the intermediate in the aqueous cleavage of the Si-O bond of Si(CH3)(OH)2-OSiH3 (a cluster model of a low-k organosilicate) by water (helped by F⁻) (3 further explicit waters, etchant at 1 mol/L, associative path; at this point: adduct) was studied in ωB97M-V/SMD//B3LYP-D4, where its Si-O Wiberg bond order (bond to the leaving group) equals 0.51.
the third intermediate in the aqueous cleavage of the Si-O bond of Si(NH2)3-OSiH3 (a cluster model of silicon oxynitride) by H3PO4 with H3O⁺ (3 further explicit waters, etchant at 1 mol/L, its parts already together, associative path; at this point: adduct) was studied in ωB97M-V/SMD//B3LYP-D4, where its Si-O Wiberg bond order (bond to the leaving group) equals 0.59, its intrinsic atomic orbital charge on the central Si equals 1.76 e and its intrinsic atomic orbital charge on the leaving O equals -1.04 e.
the first transition state in the aqueous cleavage of the Si-O bond of Si(OH)3-OAs(OH)2 (a cluster model of arsenic-doped oxide) by HF with HCl (3 further explicit waters, etchant at 1 mol/L, its parts already together, associative path; at this point: Si-F forms and H transfer) was studied in ωB97M-V/SMD//B3LYP-D4, where its Si-O Wiberg bond order (bond to the leaving group) equals 0.75, its intrinsic atomic orbital charge on the central Si equals 1.91 e, its intrinsic atomic orbital charge on the leaving O equals -0.95 e and its Si-F Wiberg bond order (forming bond) equals 0.19.
Within ωB97M-V/SMD//B3LYP-D4, the fourth transition state in the aqueous cleavage of the Si-O bond of Si(OH)2F-OSiH3 (a cluster model of SiO2) by water (2 further explicit waters, in pure water, associative path; at this point: Si-O breaks) is found to have a Si-O Wiberg bond order (bond to the leaving group) of 0.24, an intrinsic atomic orbital charge on the central Si of 1.95 e and an intrinsic atomic orbital charge on the leaving O of -0.87 e.
the first intermediate in the aqueous cleavage of the Si-N bond of SiF3-NH2 (a cluster model of silicon nitride) by H3PO4 (3 further explicit waters, etchant at 1 mol/L, associative path; at this point: adduct) was studied in ωB97M-V/SMD//B3LYP-D4, where its Si-O Wiberg bond order (new bond) equals 0.45.
the second transition-state structure for H3PO4 cleavage of the Si-O bond in water for the organosilicate low-k dielectric cluster Si(CH3)F2-OSiH3 (3 further explicit waters, etchant at 1 mol/L, associative path; at this point: H transfer) was studied in ωB97M-V/SMD//B3LYP-D4, where its Si-O Wiberg bond order (bond to the leaving group) equals 0.45, its intrinsic atomic orbital charge on the central Si equals 1.88 e and its intrinsic atomic orbital charge on the leaving O equals -0.93 e.
the first transition state in the aqueous cleavage of the Si-O bond of SiF3-OTi(OH)3 (a cluster model of a silicate of Ti) by F⁻ (3 further explicit waters, etchant at 1 mol/L, associative path; at this point: Si-F forms) was studied in ωB97M-V/SMD//B3LYP-D4, where its Si-O Wiberg bond order (bond to the leaving group) equals 0.90, its intrinsic atomic orbital charge on the central Si equals 2.05 e, its intrinsic atomic orbital charge on the leaving O equals -0.98 e and its Si-F Wiberg bond order (forming bond) equals 0.13.
the fifth transition state in the aqueous cleavage of the Si-O bond of Si(OH)3-OB(OH)3⁻ (a cluster model of borosilicate glass) by HF with HCl (3 further explicit waters, etchant at 1 mol/L, its parts already together, associative path; at this point: Si-O breaks) was studied in ωB97M-V/SMD//B3LYP-D4, where its Si-O Wiberg bond order (bond to the leaving group) equals 0.09, its intrinsic atomic orbital charge on the central Si equals 1.98 e and its intrinsic atomic orbital charge on the leaving O equals -0.78 e.
Within ωB97M-V/SMD//B3LYP-D4, the second transition state in the aqueous cleavage of the Si-O bond of Si(CH3)(OH)2-OSiH3 (a cluster model of a low-k organosilicate) by F⁻ (4 further explicit waters, etchant at 1 mol/L, associative path; at this point: Si-O breaks) is found to have a Si-O Wiberg bond order (bond to the leaving group) of 0.22, an intrinsic atomic orbital charge on the central Si of 1.84 e and an intrinsic atomic orbital charge on the leaving O of -1.04 e.
Within ωB97M-V/SMD//B3LYP-D4, the second intermediate in the aqueous cleavage of the Si-O bond of Si(OH)3-OH by H2PO4⁻ (3 further explicit waters, etchant at 1 mol/L, associative path; at this point: adduct) is found to have a Si-O Wiberg bond order (bond to the leaving group) of 0.70, an intrinsic atomic orbital charge on the central Si of 1.88 e and an intrinsic atomic orbital charge on the leaving O of -0.91 e.
the third transition state in the aqueous cleavage of the Si-O bond of Si(OH)3-OAl(OH)2(H2O) (a cluster model of a silicate of Al) by acid hydrolysis with H3O⁺ (3 further explicit waters, etchant at 1 mol/L, associative path; at this point: Si-O breaks) was studied in ωB97M-V/SMD//B3LYP-D4, where its Si-O Wiberg bond order (bond to the leaving group) equals 0.17.
the first intermediate in the aqueous cleavage of the Si-O bond of Si(CH2CH2CF3)(OH)2-OSiH3 (a cluster model of a low-k film or a silane's monolayer) by HF with H3O⁺ (3 further explicit waters, etchant at 1 mol/L, its parts already together, associative path; at this point: adduct) was studied in ωB97M-V/SMD//B3LYP-D4, where its Si-O Wiberg bond order (bond to the leaving group) equals 0.72, its intrinsic atomic orbital charge on the central Si equals 1.83 e, its intrinsic atomic orbital charge on the leaving O equals -1.01 e and its Si-F Wiberg bond order (new bond) equals 0.51.